First-principles data

We ran HSE06 hybrid DFT on BaZr<sub>4</sub>O<sub>9</sub> [No. 59] (on the lattice of BaTi4O9) and found that its calculated direct band gap is 4.893 eV.
When Ce<sub>2</sub>CuO<sub>4</sub> [No. 139] is calculated with r2SCAN meta-GGA, the mean density of states in a window of roughly ±0.2 eV centred on E<sub>F</sub> is 0.516 states/eV per atom, the spin polarization near E<sub>F</sub> is 86.54 % and the maximum site-projected spin moment is 0.657 Bohr magnetons.